With r2SCAN, we obtain for KZn₂(BO₃)Br₂ (space group R32, #155) (remark: signs depend on the cell's orientation) a NLO coefficient d11 of -0.64 pm/V. Calculations on FrK₄F₅ (space group C2/m, #12) with r2SCAN yield a square root of the a-axis mean-square displacement of Fr at 298 K of 0.142 Å, a u_rms(Fr) along b at 298 K of 0.122 Å, a r.m.s. amplitude of thermal vibration of Fr along the c-axis at T = 298 K of 0.134 Å, a square root of the a-axis mean-square displacement of K at 298 K of 0.132 Å, a u_rms(K) along b at 298 K of 0.131 Å and a r.m.s. amplitude of thermal vibration of K along the c-axis at T = 298 K of 0.138 Å.